Computed values

1. AlGaSb2 (C2/m), under biaxial strain of +1% in the (001) plane: revPBE calculated VBM–CBM gap 0.00 eV
2. Zn2SO4 (P2/c), (001) plane strained biaxially by +1.5%, remaining dimensions unchanged: PBE0@PBE calculated VBM–CBM gap 4.22 eV
3. CaWO4 (I41/a): DFT (PBE) calculated VBM–CBM gap 4.15 eV
4. Ga2SeS (P-6m2), -2.4% uniaxial strain along [1-100]: HSE06@PBE calculated VBM–CBM gap 1.83 eV